Calculated properties

a-GaZnO (Ga:Zn = 1:1), O atom (bonded to 1 Ga and 3 Zn; 2.96 Å from the defect) at an O vacancy (charge +2; the missing O was bonded to 1 Ga and 3 Zn; nearest metals Ga at 2.1 Å, Zn at 2.2 Å, Zn at 2.2 Å, Zn at 2.2 Å and Ga at 3.0 Å) by r2SCAN (remark: not checked against measurements; a learned potential made the glass; includes a lasting rearrangement of the glass; without the cell's charged background, about 0.2 eV higher per unit of positive charge; with the core hole its sign may differ) -> initial-state O 1s binding-energy shift (relative to its element's mean in the defect-free film) 0.65 eV, initial-state O 1s binding-energy shift (relative to the same atom without the defect) 0.26 eV